Simulation summary

At the HSE06 on r2SCAN geometries level, an O atom (bonded to 3 In and 1 Zn; 3.03 Å from the defect) at interstitial H (charge -1; as H on metal; nearest metals In at 1.8 Å, Zn at 2.0 Å, Zn at 2.5 Å, Ga at 3.2 Å and Zn at 3.2 Å) in melt-quenched amorphous InGaZnO<sub>4</sub> (quench rate 270 K/ps) (remark: such values missed their lab check; a learned potential made the glass; usually not the lowest form at this charge; includes a lasting rearrangement of the glass) shows a quadrupole coupling C_Q of ¹⁷O of 2.87 MHz.